| formula | space group | case | theory | remark | formation energy [eV per atom] | measured |
|---|---|---|---|---|---|---|
| NiSrGe | P4/nmm | - | MACE-MPA-0 (machine-learned potential) | - | -0.46 | - |
| SnHg2SiAs4 | I-4 | - | r2SCAN | - | -0.05 | - |
| Hf4Ga3Si5 | Cm | - | HSE06 | - | -0.54 | - |
| WAsO4 | Amm2 | - | PBEsol | - | -1.65 | - |
| Ti4C3 | I4/mmm | - | PBEsol | - | -0.83 | - |
| ScTiB4 | P6/mmm | 1 + 1 superlattice | TM | - | -1.02 | - |
| GaMo2C | R3m | - | optB86b-vdW | - | -0.17 | - |
| LaY | P-3m1 | - | r2SCAN | - | 0.02 | - |
| PbHf2C | P63/mmc | - | SOGGA | - | -0.73 | - |
| BaSrCa2P2O | I4mm | - | r2SCAN | - | -1.92 | - |
| TaB2 | Pmmn | - | BEEF-vdW | - | -0.30 | TaB2 (P6/mmm): formation enthalpy = -50 kcal/mol (298 K) |
| ZnHgCd2Te4 | Cm | - | LDA | doubtful: it includes the strain energy of another functional's geometry | -0.27 | - |
| In2MgBa | Fm-3m | - | LDA | - | -0.34 | - |
| Hf3Zr3Rh4Cu2 | I4/mmm | - | vdW-DF-cx | doubtful: it includes the strain energy of another functional's geometry | -0.59 | - |
| BSi2As | I-42d | - | vdW-DF2 | - | 0.00 | - |
| BaSrPtCl | P21/m | - | MACE-MPA-0 (machine-learned potential) | - | -1.41 | - |
| AuRbH2 | R-3m | - | PBEsol+D3 | doubtful: it relaxed to a cell whose proportions differ from the given one's by over 8% | -0.11 | - |
| GaInSTe2 | Cc | - | LDA | doubtful: it includes the strain energy of another functional's geometry | -0.36 | - |
| AlGaP2 | P21/m | - | PBEsol | - | -0.29 | - |
| Mg2HgCd2S5 | R3m | - | HSE06 | - | -0.99 | - |
| Cd4BeS5 | I-4 | - | N12 | doubtful: it includes the strain energy of another functional's geometry | -0.61 | - |
| Te4Sb3AsI4 | Cm | - | SevenNet-l3i5+D3(BJ) (machine-learned potential) | - | -0.35 | - |
| CuFeSr2O6 | R-3 | - | HSE06 | doubtful | -1.60 | - |
| Zr3SSe3Te2 | P3m1 | - | r2SCAN | doubtful: it includes the strain energy of another functional's geometry | -1.44 | - |
| SiSe2 | I-42d | - | r2SCAN+D3(BJ) | - | -0.50 | SiSe2 (phase not stated): formation enthalpy = -177.6 kJ/mol, or -0.6136 eV/atom (single crystal, 298.15 K, fluorine combustion calorimetry) |
| Re2Se3Te | P-6m2 | - | r2SCAN+rVV10 | - | -0.04 | - |
| Th4Si3GeSe4 | C2/m | - | r2SCAN | - | -1.38 | - |
| InTlSr2Br5Cl | P1 | - | PBEsol | - | -1.70 | - |
| ZnNa4AsP | R3m | - | HSE06 | - | -0.47 | - |
| Pb3SnIr2 | Pn-3m | - | r2SCAN | - | 0.02 | - |
| Tl2CdCl2 | I4/mmm | - | OFR2 | - | -0.64 | - |
| Y2IrCuC | P4/mmm | - | r2SCAN+SOC | - | -0.57 | - |